First-principles data

cubic YScF$_{6}$ in Fm-3m, #225 by DFT-PBEsol -> mean atomic volume 18.2 Å^3/atom
orthorhombic CdHg$_{4}$S$_{5}$ in F222, #22 by Stillinger-Weber (force field) -> mean atomic volume 25.1 Å^3/atom